DFT results

| formula | space group | theory | result | observed |
|---|---|---|---|---|
| rock-salt ThN | Fm-3m | r2SCAN+rVV10 | density 11.93 g/cm³; energy above competing phases -105 meV/atom; cohesive energy 7.37 eV/atom; states at Fermi level 0.50 per eV per atom | density = 11.9 g/cm³, cohesive energy = 1426 kJ/mol (heats of formation) |
| Ba2PdF6 | Cmce, no. 64 | r2SCAN+rVV10 | density 5.68 g/cm³; energy above competing phases -4 meV/atom; cohesive energy 4.88 eV/atom | - |
| ThAuSn | P63mc | r2SCAN+rVV10 | density 12.22 g/cm³; energy above competing phases 8 meV/atom; cohesive energy 5.26 eV/atom; states at Fermi level 0.46 per eV per atom | - |
| Ca3(CN2)S2 | P6_3/mmc, no. 194 | r2SCAN meta-GGA | density 2.46 g/cm³; energy above competing phases 28 meV/atom; cohesive energy 5.38 eV/atom | - |
| TlCa2BiO6 | R3, no. 146 | r2SCAN meta-GGA | density 6.79 g/cm³; energy above competing phases -13 meV/atom; cohesive energy 4.44 eV/atom | - |
| Hf2Pd | I4/mmm, no. 139 | DFT (PBE) | density 13.08 g/cm³; energy above competing phases -66 meV/atom; cohesive energy 6.02 eV/atom; states at Fermi level 0.63 per eV per atom | - |
| Ca2GeSiN4 | I-4 | r2SCAN meta-GGA | density 3.92 g/cm³; cohesive energy 5.10 eV/atom | - |
| PbCd(BO3)2 | R-3 | r2SCAN+rVV10 | density 6.50 g/cm³; energy above competing phases -15 meV/atom; cohesive energy 5.35 eV/atom | - |